Simulation summary

Within RPBE ΔSCF on r²SCAN+rVV10 geometries, a surface Ru atom (bonded to H, 6 Al and 4 Ru; level with the adsorbate-free surface's top heavy atom) beside intact adsorbed SiMe3(NMe2) on RuAl(110) (clean surface) (adsorption density 1.00 nm⁻²) (remark: its lab check passed, but had no case like this) is found to have a Ru 3d5/2 core-level shift with respect to the substrate line of -0.08 eV.